Calculated properties

formula	symmetry	case	functional	result
Ruddlesden–Popper Sr3Ti2O7	I4/mmm	+1.5% biaxial strain in the (100) plane, other dimensions held	rigid-ion Morse (force field)	energy relative to the unstrained structure 5.405 meV per atom; avg. in-plane stress (+ = tension) 4.210 GPa
ZnS	P63mc	+3% biaxial strain in the (0001) plane	PET-OMat-S (machine-learned potential)	energy relative to the unstrained structure 15.92 meV per atom; avg. in-plane stress (+ = tension) 3.996 GPa
TiPt2S5Se	Cm	+0.75% uniaxial strain along [100]	r²SCAN+D3(BJ)	energy relative to the unstrained structure 0.035 meV per atom; uniaxial stress σ (positive in tension) 0.191 GPa
VTaNb3N5	Cm	-1% biaxial strain parallel to (001)	DFT (PBEsol)	energy relative to the unstrained structure 4.884 meV per atom; avg. in-plane stress (+ = tension) -7.482 GPa
NiPtFe4	P6/mmm	-2% biaxial strain parallel to (0001)	PET-OMat-S (machine-learned potential)	energy relative to the unstrained structure 19.04 meV per atom; avg. in-plane stress (+ = tension) -13.08 GPa
BiIn2Cu	R3m	+2.4% biaxial strain parallel to (0001)	SevenNet-0 (machine-learned potential)	energy relative to the unstrained structure 2.638 meV per atom; avg. in-plane stress (+ = tension) 0.714 GPa
Sn3SeTe2	C2/c	ε_biax = -2.4% in the (001) plane, all other strains zero	r2SCAN meta-GGA	energy relative to the unstrained structure 11.81 meV per atom; avg. in-plane stress (+ = tension) -2.599 GPa
BTe	Fmm2	[010], [100] shear strain component = +1.12%	DFT-LDA	energy relative to the unstrained structure 0.166 meV per atom; tangential stress 0.228 GPa
Zr27O49	P3m1	+0.8% biaxial strain parallel to (11-20)	r2SCAN meta-GGA	energy relative to the unstrained structure 1.638 meV per atom; avg. in-plane stress (+ = tension) 2.790 GPa
C49 ZrSi2	-	ε_biax = +2% in the (010) plane, all other strains zero	PET-MAD-S 1.6 (machine-learned potential)	energy relative to the unstrained structure 12.54 meV per atom; avg. in-plane stress (+ = tension) 5.598 GPa
karelianite (V2O3)	-	ε_biax = +1% in the (11-20) plane, all other strains zero	MACE-MPA-0 (machine-learned potential)	energy relative to the unstrained structure 2.625 meV per atom; avg. in-plane stress (+ = tension) 3.866 GPa
wurtzite CdO	-	+2% strain applied along the [11-20] axis	PET-OMat-S (machine-learned potential)	energy relative to the unstrained structure 1.180 meV per atom; uniaxial stress σ (positive in tension) 1.090 GPa
ZrBi2SnO6	R3	[0001], [1-100] shear strain component = +1.5%	DFT (PBEsol)	energy relative to the unstrained structure 0.248 meV per atom; tangential stress 0.349 GPa
ZnWO4	P2/c	+2% uniaxial strain along [001], other dimensions held	r2SCAN meta-GGA	energy relative to the unstrained structure 3.811 meV per atom; uniaxial stress σ (positive in tension) 5.677 GPa
ordered HgSe0.2Te0.8	I-4m2	[001], [110] shear strain component = +3.6%	DFT (PBEsol)	energy relative to the unstrained structure 2.646 meV per atom; tangential stress 0.705 GPa
IrSiP	Pmn2_1	+0.75% biaxial strain parallel to (010)	r2SCAN meta-GGA	energy relative to the unstrained structure 1.920 meV per atom; avg. in-plane stress (+ = tension) 2.715 GPa